Simulation summary

[r2SCAN meta-GGA] ScTiNi2 (space group P4/mmm): lattice constant a = 3.025 Å, lattice constant c = 6.369 Å, density = 5.988 g/cm³, mean distance to the nearest neighbour = 2.601 Å, shortest distance between two atoms = 2.527 Å
[r2SCAN meta-GGA] Y2TaNbO8 (space group P1): lattice constant a = 3.971 Å, lattice constant b = 7.029 Å, lattice constant c = 7.130 Å